{"compound": "wurtzite-phase Al₀.₆₇Sc₀.₃₃N(0001) layer between two tungsten (110) contacts held at the same potential", "system": "8 cation planes thick, ordered alloy with zigzag chains of the rarer cation, bcc W strained to fit the film, abrupt single-domain model, with 2/3 N added for each outermost cation at its top interface, polarized away from the top interface, at the interface that the polarization points away from", "method": "r2SCAN+rVV10", "remark": "not checked against measurements; an electrode reconstructed", "interfacial Sc–W contact density (Sc in the film, W in the electrode) [per nm²]": 13.3, "shortest contact distance between film Sc and electrode W atoms [Å]": 3.16, "average Sc(film)–W(electrode) contact distance [Å]": 3.54}